ScSb₃Se₄Te₂ (Cm) by hybrid DFT (HSE06) → calculated energy band gap 1.0 eV
KCsS (P4/nmm) by HSEsol → calculated energy band gap 3.1 eV
Co₂Fe₃Mn (Cmmm) by DFT-LDA → calculated energy band gap 0.0 eV
In₄S₃Se₃ (C2) by HSEsol → calculated energy band gap 0.5 eV
Sr5S4Se (C2/m), (100) surface, 18.4 Å film by r²SCAN+D3(BJ)-ATM → calculated energy band gap 1.2 eV
Y4Zn3Sn (R-3m), (10-10) surface, 4.4 Å film by DFT (PBEsol) → calculated energy band gap 0.0 eV
Al₂SrBa₂As₄ (C2/m), (0 1 0) surface plane, thickness t = 8.3 Å by HSE12s → calculated energy band gap 0.4 eV
Sc2W2C3 (C2/m), (001) surface, 5.2 Å film by HSE12 → calculated energy band gap 0.0 eV
TlSmSe₂ (R3̄m) by mBEEF → calculated energy band gap 0.0 eV
K2IrBr6 (Fm-3m) by hybrid DFT (HSE06) → calculated energy band gap 0.0 eV
W₂TaTi (Imm2) by hybrid DFT (HSE06) → calculated energy band gap 0.0 eV
Au₂RbPSe₄ (I222), (0 1 0) surface plane, thickness t = 12.0 Å by DFT (PBEsol) → calculated energy band gap 1.2 eV
Zn₃Pt, (100) surface slab, about 8 Å thick, with cobalt in place of the outermost platinum by hybrid DFT (HSE06) → calculated energy band gap 0.0 eV
Au₂Nb (P6/mmm), (101̄0) surface plane, thickness t = 12.0 Å by HSEsol+SOC → calculated energy band gap 0.0 eV
Mo₂WSi₆ (Fmmm) by DFT (r2SCAN) → calculated energy band gap 0.0 eV
NbLaNaKO₅ (P4/nmm) by HSE12s → calculated energy band gap 5.3 eV
As₃Te₄ (C2/m) by HSE06+D3(BJ) → calculated energy band gap 0.0 eV
CuZr₄Sc (P4/mmm), (1 0 1) surface plane, thickness t = 12.3 Å by DFT (r2SCAN) → calculated energy band gap 0.0 eV
AgRaSF (P4/nmm), (1 0 0) surface plane, thickness t = 6.4 Å by HISS+SOC → calculated energy band gap 2.7 eV
WTi₂Si₂, (101) surface slab, slab thickness of about 11 Å, surface indexed in the ordered cell by SOGGA → calculated energy band gap 0.0 eV
CdZnPtPd₃ (I4/mmm) by HSEsol → calculated energy band gap 0.0 eV
CoSc₂Si₂ (P4/mbm), (1 0 0) surface plane, thickness t = 15.2 Å by DFT (r2SCAN) → calculated energy band gap 0.0 eV
Ni₂PtRu (I4̄m2), (1 0 0) surface plane, thickness t = 5.4 Å by hybrid DFT (HSE06) → calculated energy band gap 0.0 eV
VTeSe₄ (P1̄) by r²SCAN+rVV10 → calculated energy band gap 0.0 eV